First-principles data

- SiGe in Cm, sheared by +1.5% between the [010] and [001] axes: PBE theoretical band gap Eg 0.49 eV [expt.: Si0.5Ge0.5 (alloy, amorphous): optical gap = 1.45 eV (film, hydrogenated a-Si,Ge:H, about 50 at.% Ge, glow discharge, Tauc plot)]
- Mo3AlC2 in P63/mmc: PBEsol theoretical band gap Eg 0.00 eV
- BaHI in P4/nmm: GW (G0W0@LDA) theoretical band gap Eg 3.80 eV
- Nb₂SSe₃ in P-3m1, at the lattice parameters of Mo₂SSe₃: r²SCAN+rVV10 theoretical band gap Eg 0.00 eV
- MgCdZn2O4 in P1: mBJ theoretical band gap Eg 2.66 eV
- MgZnO2 in R-3m, -1.5% biaxial strain in the (0001) plane: HSE06@PBE theoretical band gap Eg 4.87 eV [expt.: Mg0.5Zn0.5O (alloy): band gap = 4.5 eV (film, metastable solid solution)]
- Bh CoPt in P-6m2, at 8 GPa: PBEsol theoretical band gap Eg 0.00 eV [expt.: CoPt (phase not stated) at ambient pressure: band gap = 0 eV (metallic, no gap)]
- CoMg₃O₄ in Pm: PBEsol theoretical band gap Eg 0.60 eV
- WReSSe₃ in P3m1, pressurized to 1 GPa: PBEsol theoretical band gap Eg 0.00 eV
- PbHg₂I₆ in R3m, at the lattice parameters of PbCd₂I₆: PBE+D3(BJ) theoretical band gap Eg 1.08 eV
- CoAuSe₄ in P2₁/c, (001) plane strained biaxially by -2%: PBE theoretical band gap Eg 0.00 eV
- nickel dioxide, two-dimensional crystal: SCAN theoretical band gap Eg 2.05 eV
- NiCo2B in Pnma, +2.25% biaxial strain in the (001) plane: optB88-vdW theoretical band gap Eg 0.00 eV
- TiMo₂SiC₄ in P3m1, 20% unlike-species pairs, P3m1 ordering: optB86b-vdW theoretical band gap Eg 0.00 eV
- ZnSnPSb in I2₁2₁2₁, at the lattice parameters of ZnSnPAs: r²SCANh theoretical band gap Eg 0.80 eV
- TeMoO₆ in P4/mbm: HSEsol theoretical band gap Eg 1.26 eV